DFT results

low-cristobalite SiO2(101) (single-silanol coverage: 4.9 nm⁻²), gain peak (mostly the bend of OH bonded to Hf and Si) in the infrared difference spectrum (after less before, reacting groups only, field normal to the surface, 20 cm-1 line width) of the step O-HfI3* + H → O-HfI2* + HI (earlier: HfI4 binds at O-H and loses I as HI), computational cell 1.6 nm² in area
functional: r²SCAN+rVV10
remark: not checked against measurements; the product may have lower forms
height-matched single-line IR intensity gained per simulation cell: 110 km/mol

β-Si3N4(0001) with 6.0 NH2 and 6.0 NH per nm², gain peak (mostly the N-H stretch of weakly hydrogen-bonded NH2 bonded to Hf and Si; the higher in wavenumber of 2 such) in the infrared difference spectrum (after less before, reacting groups only, field normal to the surface, 20 cm-1 line width) of the step N-H* + HfI4 → N-HfI3* + HI, 1.5 nm² cell
functional: r²SCAN+rVV10
remark: not checked against measurements; the product may have lower forms
height-matched single-line IR intensity gained per simulation cell: 42 km/mol